First-principles data

Zr3Te2 [I4/mmm]
functional: derived from the RPA on formation and cohesion (on r2SCAN's orbitals)
energy of formation of the compound per atom of tellurium at the RPA level: -2.05 eV